Simulation summary

crystal & symmetry & method & remark & result & measured \\
\hline
orthorhombic Bi3 Br2 O4 & Cmmm & r2SCAN+rVV10 & - & average volume per atom 18.4 A^3/atom & - \\
monoclinic Ca1 Fe1 N3 Si1 & Cc & r2SCAN & - & E_f -1.00 eV atom⁻¹ & - \\
orthorhombic Al1 Au1 La1 & Imm2 & PBEsol & - & E_f -0.75 eV atom⁻¹ & - \\
rhombohedral B2 F7 Na1 & R-3 & DD-r2SCANH & - & Eg^dir − Eg (DD-r2SCANH) 0.08 eV & - \\
trigonal H6 La1 Ni5 & P3m1 & r2SCAN & the magnetic order is undecided & net magnetic moment μ 0.07 μ_B/atom & - \\
orthorhombic Cd1 Cs1 Tb1 Te3 & Cmcm & r2SCAN & - & theoretical density 5.66 g/cc; ΔE vs. competing phases -18 meV per atom & density = 5.883 g/cm³ (orthorhombic, X-ray density) \\
Hf3Ni2Be7 & R-3m & r2SCAN & - & E_f -0.24 eV atom⁻¹ & - \\
orthorhombic Co1 Cs2 O3 & Cmcm & HSE06 & - & calculated smallest direct band-gap energy Eg,dir 3.07 eV; theoretical density 4.55 g/cc & - \\
double perovskite Cs2NaVCl6 & Fm-3m & PBE & - & E_f -1.74 eV atom⁻¹ & - \\
cubic In1 Pt1 Ta1 & F-43m & r2SCAN & - & theoretical density 13.52 g/cc; ΔE vs. competing phases 66 meV per atom; E_coh 5.82 eV atom⁻¹ & - \\
cubic F6 Mo1 W1 & Fm-3m & r2SCAN & - & average volume per atom 17.1 A^3/atom & - \\
tetragonal Al1 Be1 Ni4 & P4/mmm & r2SCAN & - & modulus of rigidity 104 GPa; tensile modulus 266 GPa & - \\